compound; space group; system; functional; remark; result; observed
AuAgBa4O6; Cmcm; S_O (site 3 of 3), 1 out of 12; DFT (r2SCAN); -; "lattice constant a 13.41 Å; lattice constant b 5.963 Å; lattice constant c 11.54 Å; mean distance from the doped site to its nearest neighbour 2.320 Å; change in volume per atom 4.771 %"; -
YIrZn; Cmcm; Pt substituting for Ir, 1 in 12; DFT (r2SCAN); -; "lattice constant a 4.141 Å; lattice constant b 9.894 Å; lattice constant c 5.535 Å; mean distance from the doped site to its 11 nearest neighbours 2.913 Å; change in volume per atom 0.274 %"; -
Sn3Ta2Se10; P-1; -; r²SCAN+D3(BJ); -; "lattice constant a 3.683 Å; lattice constant b 7.234 Å; lattice constant c 14.41 Å"; -
C; Fd-3m; Sb_C, 1 out of 32; DFT (r2SCAN); -; "lattice constant a 3.681 Å; mean distance from the doped site to its 4 nearest neighbours 1.927 Å; change in volume per atom 10.23 %"; -
NiCo3Si2; Pmn2_1; Fe_Co (site 2 of 3), 1 out of 12; DFT (r2SCAN); -; "lattice constant a 3.705 Å; lattice constant b 4.871 Å; lattice constant c 7.032 Å; mean distance from the doped site to its 13 nearest neighbours 2.529 Å; change in volume per atom 0.626 %"; -
Al2Ni3PdHf2; P-4m2; Mn_Ni (site 2 of 3), 1 out of 12; DFT (r2SCAN); -; "lattice constant a 4.325 Å; lattice constant c 6.179 Å; mean distance from the doped site to its 8 nearest neighbours 2.617 Å; change in volume per atom -0.034 %"; -
Sn4Zn2Ba3; C2/m; -; DFT-PBEsol; -; "lattice constant a 12.85 Å; lattice constant b 4.686 Å; lattice constant c 9.484 Å; density 5.960 g/cm³; mean distance to the nearest neighbour 2.929 Å; β of the conventional cell 96.91 °"; -
RhIr3La2Si4; C222; As_Si (next to 4 Ir and 1 Si), 1 out of 12; DFT (r2SCAN); -; "lattice constant a 5.830 Å; lattice constant b 5.831 Å; lattice constant c 10.43 Å; mean distance from the doped site to its 5 nearest neighbours 2.553 Å; change in volume per atom 0.378 %"; -
Sn6Cu3AuCo2; P312; Fe_Co (next to 2 Cu and 6 Sn), 1 out of 6; DFT-PBEsol; -; "lattice constant a 7.044 Å; lattice constant c 5.112 Å; mean distance from the doped site to its 8 nearest neighbours 2.574 Å; change in volume per atom 0.255 %"; -
15R-SiC; -; Se_Si (site 3 of 5), 1 out of 35; DFT (r2SCAN); -; "lattice constant a 3.096 Å; lattice constant c 37.81 Å; mean distance from the doped site to its 4 nearest neighbours 2.109 Å; change in volume per atom 1.276 %"; -
Sn2S3Te; -; Sb_S (site 2 of 3) in a sheet, 1 out of 18; DFT (r2SCAN); -; "lattice constant a 3.843 Å; lattice constant b 6.488 Å; height between the outermost atoms 3.787 Å; mean distance from the doped site to its 3 nearest neighbours 2.843 Å; change in area per atom 0.547 %"; -
Ta3Zr2Ge4; P2_1/c; Nb_Ta (14-fold site), 1 out of 12; DFT (r2SCAN); -; "lattice constant a 6.980 Å; lattice constant b 6.968 Å; lattice constant c 6.855 Å; mean distance from the doped site to its 14 nearest neighbours 2.983 Å; change in volume per atom 0.099 %"; -
CoBaKH6; F-43m; Eu_K, 1 out of 8; DFT-PBEsol; -; "lattice constant a 7.697 Å; mean distance from the doped site to its 12 nearest neighbours 2.598 Å; change in volume per atom -1.425 %"; -
Cd3MgPo4; I-42m; Ag_Mg, 1 out of 4; DFT (r2SCAN); -; "lattice constant a 6.744 Å; lattice constant c 13.33 Å; mean distance from the doped site to its 4 nearest neighbours 2.851 Å; change in volume per atom -0.419 %"; -
Hf2TiSe6; P-31m; -; HSE06+D3; -; "lattice constant a 6.359 Å; lattice constant c 6.279 Å; density 6.637 g/cm³; mean distance to the nearest neighbour 2.585 Å; mean spacing of the layers 6.279 Å"; -
stannite-type ZnCu2GeTe4; -; Ga_Cu, 1 out of 8; DFT (r2SCAN); -; "lattice constant a 6.085 Å; lattice constant c 12.06 Å; mean distance from the doped site to its 4 nearest neighbours 2.661 Å; change in volume per atom 2.543 %"; -
PbInClI2; Cmcm; -; r²SCAN+rVV10; -; "lattice constant a 4.587 Å; lattice constant b 14.89 Å; lattice constant c 10.76 Å; density 5.521 g/cm³; mean distance to the nearest neighbour 3.079 Å; mean spacing of the layers 7.448 Å"; -
SnSi4; I-4m2; Ge_Si (site 5 of 5), 1 out of 40; DFT (r2SCAN); -; "lattice constant a 4.002 Å; lattice constant c 28.50 Å; mean distance from the doped site to its 4 nearest neighbours 2.435 Å; change in volume per atom 0.222 %"; -
LaAgMo2O8; I-4; W substituting for Mo (site 1 of 2), 10% W; hybrid DFT (HSE06); -; "lattice constant a 5.394 Å; lattice constant c 11.69 Å; mean distance from the doped site to its 4 nearest neighbours 1.778 Å; change in volume per atom 0.093 %"; -
HgS; Pmn2_1; -; DFT (r2SCAN); -; "lattice constant a 11.46 Å; lattice constant b 4.049 Å; lattice constant c 6.366 Å; density 7.850 g/cm³; mean distance to the nearest neighbour 2.448 Å; shortest distance between two atoms 2.430 Å"; HgS (red, P3121): density = 8.09 g/cm³ (298 K)
CuSb; P2_1/m; -; DFT-PBEsol; -; "lattice constant a 3.815 Å; lattice constant b 3.929 Å; lattice constant c 5.225 Å; density 8.430 g/cm³; mean distance to the nearest neighbour 2.617 Å; mean distance from Cu to its 9 nearest neighbours 2.744 Å"; -
Al9Cu4Pt2; R3; Au_Pt (site 2 of 2), 1 out of 4; DFT (r2SCAN); -; "lattice constant a 7.225 Å; lattice constant c 15.14 Å; mean distance from the doped site to its 11 nearest neighbours 2.703 Å; change in volume per atom 0.636 %"; -
NiAs-type TiSe; P6_3/mmc; Fe_Ti, 1 out of 18; DFT (r2SCAN); doubtful: the cells may be in different spin or electronic states, so their differences needn't come from the stated change; "lattice constant a 3.544 Å; lattice constant c 6.578 Å; change in volume per atom 4.317 %"; -
VTa8; I4/mmm; Hf_Ta (14-fold site), 1 out of 24; DFT (r2SCAN); -; "lattice constant a 9.866 Å; lattice constant c 3.270 Å; mean distance from the doped site to its 14 nearest neighbours 3.070 Å; change in volume per atom 0.877 %"; -